DFT results

| formula | symmetry | case | functional | remark | result | experimental value |
|---|---|---|---|---|---|---|
| orthorhombic potassium iodide (KI) | Immm, no. 71 | Se_I center, under -2.25% of biaxial strain in the (110) plane, 1 in 16 | PBEsol | - | energy of substitution 2.7 eV | - |
| trigonal AlFe2Co3 | P-3m1, no. 164 | - | EAM (force field) | - | bulk elastic modulus 163 GPa | - |
| titanium nitride (TiN) | - | C_N center, 1 in 16 | PBEsol | - | lattice constant a 4.210 Å; average bond length at the dopant site (6 nearest neighbors) 2.090 Å; relative variation of the volume per atom 0.405 % | - |
| PbSnSeS | C2 | - | r²SCAN | - | highest zone-center phonon frequency of the computed cell 183.9 1/cm | - |
| silver chloride (AgCl) | - | (110) film, about 10 Å thick | vdW-DF-cx | - | E_vac − E_VBM 5.4 eV | - |
| HfGa | P-6m2 | (11-20) surface, 9.4 Å film | PBE | - | E_vac − EF 3.2 eV | - |
| cubic CaMgRb2F6 | Fm-3m, no. 225 | v_F (q = 0) center, 30-atom cell | PBE | - | M_tot per cell 1.001 μ_B; maximum site-projected spin moment 0.056 μ_B | - |
| cubic BaCaSn2O6 | Fm-3m, no. 225 | - | PBEsol | - | ΔHf -2.3 eV atom⁻¹ | - |
| tetragonal LiTiO2 | I4_1/amd, no. 141 | v_Li (q = 0) center, 32-atom cell, from the pure elements | PBE | - | defect formation enthalpy ΔHf 1.5 eV | - |
| tetragonal YMnAl(100) | P4/nmm, no. 129 | 10.5 Å film | PET-OMat-S (machine-learned potential) | - | E_surf 1.3 J m⁻² | - |
| monoclinic Na4PdPtAs4 | C2/m, no. 12 | - | r²SCAN | doubtful: it includes the strain energy of another functional's geometry | ΔHf -0.5 eV atom⁻¹ | - |
| trigonal AuCuSn2 | P3m1, no. 156 | - | PET-OMat-S (machine-learned potential) | - | bulk elastic modulus 71 GPa | - |
| B2 cesium bromide | - | - | HSE06@PBE | - | calculated bandgap energy 5.8 eV | band gap = 7.3 eV |
| CuPt-ordered Ga2PAs(11-20) | R3m, no. 160 | 3.9 Å film | PBE | - | CBM depth below vacuum 3.7 eV | - |
| SrCaBr4 | R-3m | neutral Sr vacancy, 24-atom cell, from the pure elements | PET-OMat-S (machine-learned potential) | - | defect formation enthalpy ΔHf 7.9 eV | - |
| Hf2S3Se | - | neutral S vacancy (site 1 of 3) in a sheet, 36-atom cell | r²SCAN | - | E_vac − EF 4.8 eV | - |